r²SCAN run on low-density amorphous InGaZnO4 (5.24 g/cm³), O atom (bonded to 1 In and 2 Zn; to 2 In and 2 Zn without the defect; 3.08 Å from the defect) at an O vacancy (charge +2; the missing O was bonded to 3 In and 1 Zn; nearest metals In at 2.4 Å, In at 2.6 Å, Zn at 2.8 Å, In at 3.2 Å and Zn at 3.3 Å) (remark: not checked against measurements; a learned potential made the glass; includes a lasting rearrangement of the glass; without the cell's charged background, about 0.2 eV higher per unit of positive charge; with the core hole its sign may differ) finished: initial-state O 1s core-level binding energy shift relative to the O average in the defect-free film = -0.74 eV, initial-state O 1s core-level binding energy shift relative to the same atom in the defect-free structure = -0.54 eV